{"compound": "(2×1)-reconstructed Si0.5Ge0.5(100) surface with each dimer atom capped by a single hydrogen atom", "system": "reaction Si-H* + MgCp2 → Si-Mg(C5H5)* + CpH (ligand exchange on a hydrogen-ended surface), 1.22 nm² cell", "method": "r2SCAN+rVV10", "remark": "one random arrangement of the alloy", "d(H–C) at the TS (bond formed) [Å]": 1.43, "d(Mg–Si) at the TS (bond formed) [Å]": 2.88, "transition-state interatomic distance of the Si–H bond broken in the reaction [Å]": 1.80, "length of the shortest of 5 scissile Mg–C bonds in the TS geometry [Å]": 2.38, "TS bond length r(Mg–C), longest of 5 bonds broken in the reaction [Å]": 3.02, "lower bound on the imaginary frequency of the transition state [cm^-1]": 807}
{"compound": "low-cristobalite SiO2(101) carrying 4.9 single (Q³) SiOH groups per 100 Å²", "system": "reaction Y-O-H* + ZnEt2 → Y-O-ZnEt* + C2H6 (next cycle's ligand exchange; following O-H* + YCp3 → O-Y(C5H5)2* + CpH and then O-Y(C5H5)2* + H2O → O-Y(C5H5)(OH)* + CpH and then O-Y(C5H5)(OH)* + H2O → O-Y(OH)2* + CpH; the grafted Y is bonded to three O and one OH of the surface), 1.63 nm² cell", "method": "r2SCAN+rVV10", "remark": "a surface group had already gained or lost an atom, unlike in the equation; the reference surface relaxed to a lower form; the starting fragment isn't quite the equation's", "TS bond length of the new H-C bond [Å]": 1.43, "TS bond length of the new Zn-O bond [Å]": 1.96, "saddle-point distance R(O···H) of the bond broken in the reaction [Å]": 1.25, "saddle-point distance R(Zn···C) of the bond broken in the reaction [Å]": 2.19, "lower bound on the imaginary frequency of the transition state [cm^-1]": 1393}